DFT results

oxidation by aqueous HO₂⁻ of the Si–H bond in silicon modeled as a SiH(SiH₃)F–H cluster (1 M etchant, +3 explicit H2O, multi-step oxidation) was studied in LC-ωPBE-D3(BJ)/SMD//B3LYP-D4 (remark: this method missed its lab check; the change with temperature is unreliable), where its base-10 logarithm of the per-bond Eyring rate in s⁻¹ at 80 °C and an etchant concentration of 1 mol L⁻¹ equals -0.6.
the aqueous cleavage of the Si-C bond of Si(OH)F2-CH3 (a cluster model of a low-k organosilicate) by water (helped by ethylenediamine) (3 further explicit waters, etchant at 1 mol/L, associative path) was studied in LC-ωPBE-D3(BJ)/SMD//B3LYP-D4 (remark: this method missed its lab check; the change with temperature is unreliable), where its base-10 logarithm of the per-bond Eyring rate in s⁻¹ at 80 °C and an etchant concentration of 1 mol L⁻¹ equals -9.4.
Ge–Si oxidation by HO₂⁻(aq) in SiGe modeled as the Ge(OH)F₂-SiH₃ cluster (1 M etchant, +3 explicit H2O, multi-step oxidation) was studied in ωB97M-V/C-PCM//B3LYP-D4 (remark: this method missed its lab check; the change with temperature is unreliable; ωB97M-V's barriers for Ge and SiGe are far above those from measured etch rates), where its base-10 logarithm of the per-bond Eyring rate in s⁻¹ at 80 °C and an etchant concentration of 1 mol L⁻¹ equals 0.4.
the aqueous cleavage of the Si-P bond of SiH2(OH)-PH2 (a cluster model of phosphorus-doped silicon) by water (helped by NH3) (plus 3 explicit H2O, etchant conc. 1 M, proceeding associatively) was studied in LC-ωPBE-D3(BJ)/SMD//B3LYP-D4 (remark: this method missed its lab check; the change with temperature is unreliable), where its base-10 logarithm of the per-bond Eyring rate in s⁻¹ at 80 °C and an etchant concentration of 1 mol L⁻¹ equals 4.0.